First-principles data

## dehydrated a-SiO₂ (strained, exposed Si sites, 1.4 free OH nm⁻²), C atom (bonded to 2 O and C) of intact adsorbed EtCOOH, surface coverage 0.69 nm⁻²
r2SCAN on r2SCAN+rVV10 geometries results
remark: one small patch, and a learned potential made the glass; the surface is metastable, as it has a lower form; at best metastable, as a reacted form is lower; less sure, as electrons probably drifted into a level that the hole pulls down
Bader charge of C with the core hole (hole charge included): 0.45 e
adsorbate Bader electron gain in the core-hole state (overstates charge transfer): 0.26

## (0001) face of ruthenium with 25% of its hcp hollows filled by oxygen in a 2×2 superstructure, C atom (in C3H9Si; bonded to 3 H and Si; one of 3 alike) of the adsorbed product of the step SiMe3(NMe2) → SiMe3* + NMe2*, surface coverage 0.99 nm⁻²
r2SCAN on r2SCAN+rVV10 geometries results
remark: the product may have lower forms
C Bader charge (ground state): -0.78 e
initial-state ΔBE(C 1s) range across like atoms (max − min): 0.16 eV